DFT results

| Formula | Case | Method | Remark | Activation energy for molecular desorption from the Arrhenius equation at 250 °C [eV] | Common logarithm of k$_{des}$ in s⁻¹ for the molecularly adsorbed species leaving intact at 150 °C | Common logarithm of k$_{des}$ in s⁻¹ for the molecularly adsorbed species leaving intact at 250 °C | Common logarithm of k$_{des}$ in s⁻¹ for the molecularly adsorbed species leaving intact at 350 °C | Common logarithm of k$_{des}$ in s⁻¹ for the molecularly adsorbed species leaving intact at 450 °C |
|---|---|---|---|---|---|---|---|---|
| methylated amorphous SiO$_{2}$ as a model for SiOCH, with 2.8 Si–CH$_{3}$ nm⁻² and 1.4 OH nm⁻² | dicarbonyl(cyclopentadienyl)cobalt adsorbed, 1.45 nm² supercell | transition-state theory on optB88-vdW//r2SCAN+rVV10 | not checked against measurements; one patch of a glass that a learned potential made; the slab may have a lower form | 0.82 | 7.8 | 9.7 | 10.9 | 11.8 |